First-principles data

formula, symmetry, case, functional, "work of adhesion to Ti(0001) by a learned potential, on a structure that it relaxed and DFT didn't [J/m²]", "wetting ratio with Ti(0001) by a learned potential, on a structure that it relaxed and DFT didn't"
RhTi4N3, P63/mmc, "partner: Ti(0001), face: (0 0 1)", "a learned potential, on a structure that it relaxed and DFT didn't", 4.92, 1.04